Computed values

With PBEsol, we obtain for Ca-site La (8-fold site) in triclinic Ca$_3$RhZn$_3$ (#2) (1 in 12) a density of states within about 0.4 eV of the Fermi level of 0.616 states/eV per atom. Calculations on tetragonal YFeGe (#139) with r²SCAN (remark: doubtful: it relaxed to a cell whose proportions differ from the given one's by over 8%) yield a density of states within about 0.4 eV of the Fermi level of 0.608 states/eV per atom, a spin polarisation near the Fermi level of -38.53 % and a largest spin moment on one atom of 2.826 μB. With PBEsol, we obtain for Zr5TiPt4Ni2 (Pm) a density of states within about 0.4 eV of the Fermi level of 0.792 states/eV per atom. With LDA, we obtain for HfZr9Ga6O2 (P1) (far pair) a density of states within about 0.4 eV of the Fermi level of 0.625 states/eV per atom. Calculations on a neutral Se vacancy defect (site 2 of 2) in tetragonal Y$_4$SiSe$_3$ (#139) (32-atom cell) with HSE06 yield a density of states within about 0.4 eV of the Fermi level of 0.313 states/eV per atom. Calculations on tetragonal Ba$_2$La$_2$Zr$_3$TiN$_{10}$ (#107) with TASK yield a density of states within about 0.4 eV of the Fermi level of 0.530 states/eV per atom. Calculations on orthorhombic Mn$_2$Al (#69) with rSCAN yield a density of states within about 0.4 eV of the Fermi level of 0.777 states/eV per atom. With PBEsol, we obtain for Ti-site Zr in tetragonal Ti$_2$In$_5$ (#127) (25% Zr) a density of states within about 0.4 eV of the Fermi level of 0.644 states/eV per atom.